When a neutral niobium interstitial in ilmenite-type LiNbO3 (vs. pure elements, 40 atoms/cell) is calculated with SevenNet-0+D3(BJ) (machine-learned potential), the defect formation enthalpy ΔHf is 1.0 eV.